First-principles data

Within MACE-MPA-0 (machine-learned potential), W2Re2Se5Te3 (P3m1) (remark: doubtful: it includes the strain energy of another functional's geometry) is found to have a ΔHf of -0.17 eV per atom.